Q: What does HSE06 give for delafossite silver indium oxide in R$\bar{3}$m?
A: The magnetization M is 0.00 Bohr magnetons per atom.

Task: estimate the r2SCAN result for Ti$_3$TcO in P4/mmm.
Answer: magnetization M 0.00 Bohr magnetons per atom

Q: What does r2SCAN+rVV10 give for Cs$_4$Mg$_7$Sb$_{14}$ in P23?
A: The magnetization M is 0.00 Bohr magnetons per atom.

Task: estimate the r2SCAN result for MgZn$_3$Se$_4$ in I$\bar{4}$2m.
Answer: magnetization M 0.00 Bohr magnetons per atom

Q: What does r2SCAN+rVV10 give for LiSrGaAl2N4 in P42/m?
A: The magnetization M is 0.00 Bohr magnetons per atom.

Q: What does r2SCAN+rVV10 give for LiCu$_2$InS$_4$ in I$\bar{4}$ (remark: the magnetic order is undecided)?
A: The magnetization M is 0.09 Bohr magnetons per atom.

Task: estimate the r2SCAN+rVV10 result for Ca$_3$SnI$_2$ in P3$_1$12.
Answer: magnetization M 0.00 Bohr magnetons per atom

Q: What does r2SCAN+U give for Ca$_4$CrV$_3$O$_{12}$ in I4$_1$/a?
A: The magnetization M is 0.25 Bohr magnetons per atom.

Task: estimate the r2SCAN+rVV10 result for HgAl$_2$GeAs$_4$ in I$\bar{4}$2m.
Answer: magnetization M 0.00 Bohr magnetons per atom

Task: estimate the r2SCAN result for WSi in P-6m2.
Answer: magnetization M 0.00 Bohr magnetons per atom

Q: What does r2SCAN+rVV10 give for NaInGeSe4 in I-4?
A: The magnetization M is 0.00 Bohr magnetons per atom.

Q: What does r2SCAN give for Li12MgZn12In4Ge16 in I-43m?
A: The magnetization M is 0.00 Bohr magnetons per atom.